Calculated properties

Formula; System; Functional; Remark; Defect charge state q at the Fermi level of the electrode [e]; Electrons donated by the defect to the electrode (Bader)
V_O in a TiN(001)/m-HfO2(010)/TiN(001) stack; interface 1, m-HfO2 side, 9.9 Å from the electrode's surface plane, site bonded to 3 Hf, 9.4×10¹³ /cm²; LAK; one site in one model; 0.00; -0.01